{"formula": "ilmenite-type CuVO3", "sg": "R-3, no. 148", "case": "vanadium self-interstitial", "xc": "r²SCAN with HSE06 band edges", "remark": "further charges may be stable", "zero-phonon line (ZPL) for hole capture at q = +3 [eV]": 0.83, "relaxation energy E_rel (hole capture, initial charge +3) [eV]": 0.20, "PL peak position for radiative hole capture by the +3 charge state [eV]": 0.63, "emission linewidth at 300 K for hole capture by the +3 charge state [eV]": 0.24}
{"formula": "polar orthorhombic hafnia", "sg": "Pca21, no. 29", "case": "complex of Hf-site Mg and Hf-site Sc", "xc": "r2SCAN meta-GGA", "remark": "the host may rearrange around Mg_Hf(+1)", "binding energy E_b for (Mg_Hf–Sc_Hf)× formed from Mg_Hf• + Sc_Hf′ (> 0 is attractive) [eV]": 0.89}
{"formula": "zinc-blende Si0.5Ge0.5", "sg": "F-43m, no. 216", "case": "complex of Ge-site Sn and an O interstitial, an ordered alloy", "xc": "HSE06 hybrid DFT", "remark": "Sn_Ge–O_i(0) can rearrange into a lower defect; Sn_Ge(0) can rearrange into a lower defect", "binding energy E_b for Fermi level at the valence band maximum (> 0 is attractive) [eV]": -0.10, "binding energy E_b for Fermi level in the middle of the gap (> 0 is attractive) [eV]": -0.10, "binding energy E_b for Fermi level at the conduction band minimum (> 0 is attractive) [eV]": -0.10, "binding energy E_b for neutral pair from neutral constituents (> 0 is attractive) [eV]": -0.10}
{"formula": "Mo3Al2C", "sg": "P4132", "case": "(111) surface, ending in Mo3C over Al", "xc": "r2SCAN meta-GGA", "WF [eV]": 3.71}
{"formula": "ZnBeS2(100)", "sg": "Pna21, no. 33", "case": "terminated by ZnBeS2 over ZnBeS2", "xc": "r2SCAN meta-GGA", "offset of the empty surface band minimum below the bulk CBM [eV]": 0.25, "directionally averaged tensile surface stress [N/m]": 0.2}
{"formula": "Y3ZrO6(21-34)", "sg": "R-3, no. 148", "case": "terminated by Y over YO2, Y and Zr2O8, from the bulk band edges", "xc": "r2SCAN meta-GGA", "electron affinity χ [eV]": 2.84}
{"formula": "monoclinic zirconium dioxide", "sg": "P21/c, no. 14", "case": "Zr-site Ba", "xc": "PBE0", "metastable (2-/1-) thermodynamic transition level above the valence band edge [eV]": 1.83}
{"formula": "Y3AlO6", "sg": "Cmc21, no. 36", "case": "O self-interstitial", "xc": "r²SCAN with HSE06 band edges", "no. of unpaired electrons for defect charge +2": 0.00, "no. of unpaired electrons for defect charge +1": 1, "no. of unpaired electrons for defect charge 0": 0.00, "no. of unpaired electrons for defect charge -2": 0.00}
{"formula": "Pt4AlSi3(001)", "sg": "Pm, no. 6", "case": "terminated by Si over Pt", "xc": "r2SCAN meta-GGA", "surface energy averaged over both terminations [J m-2]": 1.66, "mean tensile surface stress τ (in-plane average) [N/m]": 1.2}
{"formula": "magnesium orthotellurate", "sg": "R3, no. 146", "xc": "r²SCAN with HSE06 band edges", "p-type limit of E_F − E_V [eV]": 1.35}
{"formula": "BiCO3", "sg": "R-3m, no. 166", "xc": "r²SCAN+rVV10", "hull distance [meV atom⁻¹]": 63, "cohesive energy [eV atom⁻¹]": 5.11, "mass per unit volume [g/cc]": 6.72, "formation energy per atom including spin-orbit coupling [eV atom⁻¹]": -1.295}
{"formula": "Ca2Pd3Ge(10-11)", "sg": "R-3m, no. 166", "case": "terminated by a half layer of Pd over Ca", "xc": "r2SCAN meta-GGA", "outward relaxation of surface Pd atoms relative to the slab center [angstrom]": -0.16}